[HSE06] defect complex of an indium vacancy and an added hydrogen atom near the a-HfO2/a-In2O3 heterointerface, at a depth of 3.0 Å in amorphous In2O3 from interface 1 (remark: one site in one model; includes a wider rearrangement of the stack; not checked against measurements): E_b(H) referenced to H interstitial 4.9 Å inside a-In2O3, bound > 0, E_F = E_V of a-In2O3 = 0.12 eV, H dissociation energy to interstitial H 4.9 Å into a-In2O3, E_F at mid-gap of a-In2O3 = -0.07 eV, energy to release H to an interstitial site 4.9 Å into amorphous In2O3, Fermi level at the CBM of amorphous In2O3 = 2.44 eV